First-principles data

The initial uptake of RuO4 with no inhibitor on bare Ru(0001) versus hydroxylated rutile SnO2(110), with 4.7 terminal OH and 4.7 bridging OH per nm² (precursor at 10 Pa) was studied in transition-state theory on r2SCAN+rVV10 (no better than guessing on published processes) (remark: this method missed its lab check on sticking probabilities; first steps on ideal surfaces, not a film's selectivity; the limits are for a further step that takes 1 s or no time; this approach missed its lab check on selectivity; uptake on Ru(0001) may be too high), where its lower limit of log10 r_uptake(Ru(0001)) − log10 r_uptake(SnO2) at 150 °C equals 11.4, its lower limit of log10 r_uptake(Ru(0001)) − log10 r_uptake(SnO2) at 250 °C equals 10.1, its lower limit of log10 r_uptake(Ru(0001)) − log10 r_uptake(SnO2) at 350 °C equals 9.1, its upper limit of log10 of the uptake rate on Ru(0001) over that on SnO2 at 150 °C equals 24.2, its upper limit of log10 of the uptake rate on Ru(0001) over that on SnO2 at 250 °C equals 22.8 and its upper limit of log10 of the uptake rate on Ru(0001) over that on SnO2 at 350 °C equals 21.9.